First-principles data

triclinic CuIn2Se3S in P1 by r2SCAN+rVV10 -> second-order elastic constant C44 20.5 GPa, second-order elastic constant C55 19.6 GPa, second-order elastic constant C66 19.9 GPa, second-order elastic constant C14 1.2 GPa, second-order elastic constant C15 1.6 GPa, second-order elastic constant C16 -1.3 GPa
Hf2PdGa in P4/mmm by r²SCAN -> EFG tensor eigenvalue Vzz for Hf 2.24 ×10²¹ V/m², Hf quadrupolar asymmetry parameter ηQ 0.00, magnitude of CQ(Hf) 183 MHz, highest nuclear quadrupole resonance frequency of hafnium 39.1 MHz, EFG tensor eigenvalue Vzz for Pd -1.39 ×10²¹ V/m², Pd quadrupolar asymmetry parameter ηQ 0.00
Sc4GeAs2P in P2/m by r²SCAN -> perceptual lightness L* 67, a* (CIELAB colour) 0.00, color parameter b* -3, chroma C* 3
trigonal AgPdAsO6 in P-31c by r²SCAN -> B/G 2.22, longitudinal wave velocity 5.92 km/s, speed of sound (transverse waves) 3.14 km/s, mean acoustic wave velocity 3.51 km/s, characteristic Debye temperature Θ 471 K, theoretical minimum κL 1.4 W/mK
monoclinic Cu2PdO4 in C2/m by r2SCAN+U -> Cu–O nearest-neighbor distance 1.87 Å, Pd–O nearest-neighbor distance 2.00 Å
triclinic C16H20N6O8Zn in P-1 by r2SCAN+rVV10 -> mean Bader charge on zinc atoms 1.38 e, mean Bader charge on carbon atoms 0.48 e, mean Bader charge on oxygen atoms -1.26 e, mean Bader charge on nitrogen atoms -1.00 e, mean Bader charge on hydrogen atoms 0.35 e
tetragonal Ca2Pd4GaGe3 in P-4m2 by r²SCAN -> EFG tensor eigenvalue Vzz for Ca 0.76 ×10²¹ V/m², Ca quadrupolar asymmetry parameter ηQ 0.47, magnitude of CQ(Ca) 0.752 MHz, highest nuclear quadrupole resonance frequency of calcium 0.158 MHz, EFG tensor eigenvalue Vzz for Ga -4.30 ×10²¹ V/m², Ga quadrupolar asymmetry parameter ηQ 0.00
tetragonal CrRu5Ga4 in P4/mmm by r²SCAN -> electronic density of states at the Fermi level N(EF) 0.67 per eV per atom